DFT results

[r2SCAN+rVV10] amorphous SiO2 of ordinary density, built by bond switching, one NO molecule (remark: not checked against measurements; the glass is a bond-switching model; the search can miss sites where the gas takes an electron or reacts): ΔE_sol (free gas → lowest-energy site, negative if exothermic, median over 5 cells) = -0.36 eV, energy of solution from the free gas into the most stable site, zero-point energy included (negative if bound, median of 5 simulation cells) = -0.33 eV